crystal & symmetry & case & method & result \\
\hline
hexagonal TaS & P-6m2 & - & r2SCAN meta-GGA & formation enthalpy -0.80 eV atom⁻¹ \\
Hg4SbTe3 & P-43m & - & r2SCAN+rVV10 & calculated energy band gap 0.00 eV \\
tetragonal TaKN2 & I-42d & - & r2SCAN meta-GGA & density 5.61 g/cm^3; E_compound − E_competing phases 7 meV per atom; atomization energy per atom 5.71 eV atom⁻¹ \\
monoclinic K4P2S6 & C2/m & temperature: 300 & Boltzmann equation in PBEsol & average κL (PBEsol, 300 K) 0.79 W m⁻¹ K⁻¹ \\